KCuGaF6 (P21/c) / r²SCAN / mean force-constant self-term for K 25 N/m / mean force-constant self-term for Cu 223 N/m / mean force-constant self-term for Ga 380 N/m / mean force-constant self-term for F 129 N/m
grossite calcium dialuminate / r²SCAN / mean force-constant self-term for Ca 156 N/m / mean force-constant self-term for Al 431 N/m / mean force-constant self-term for O 292 N/m